Calculated properties

compound & space group & system & method & remark & ε(0) & lab value \\
\hline
MgZnK$_2$F$_6$ & Fm$\bar{3}$m & cell parameters taken from MgZnTl$_2$F$_6$ & GGA-PBEsol & - & 10 & - \\
Ca4As2HI & R-3m & - & r²SCAN & - & 38 & - \\
Sr2TaNbO7 & Cm & - & r²SCAN & - & 11 & - \\
CsVOBrCl3 & P1 & +2% biaxial strain in the (100) plane & r²SCAN & doubtful & 6 & - \\
GaAlS$_2$Se & Cm & +0.5% (100) biaxial strain & SG4 & - & 9 & - \\
Ti$_2$Ge$_5$C$_7$ & R3m & - & GGA-PBEsol & - & 16 & - \\
As$_2$O$_3$ & P31c & pressure: 5 GPa & r²SCAN & - & 11 & As2O3 (senarmontite type, Fd-3m) at ambient pressure: static permittivity = 3.3 \\
BaSrBiF & P4/nmm & - & GGA-PBEsol & doubtful & 20 & - \\
Ca4SeTe3 & Cmmm & - & GGA-PBEsol & - & 13 & - \\
CuAlGaS$_3$Br & Cm & - & r²SCAN & - & 8 & - \\
CdBi$_2$HfO$_6$ & R3 & - & GGA-PBEsol & - & 36 & - \\
RbKAlF$_5$ & Pmmm & - & r2SCAN+D3(BJ) & - & 5 & - \\
RbLuTe$_2$ & R$\bar{3}$m & - & GGA-PBEsol & - & 13 & - \\
Zn$_4$Si$_3$GeN$_8$ & P1 & pressure: 6 GPa & r²SCAN & - & 9 & - \\
MgCdSn2P4 & I-4 & - & r2SCAN+D3(BJ)-ATM & - & 12 & - \\
NaLiTe & F$\bar{4}$3m & - & GGA-PBEsol & - & 9 & - \\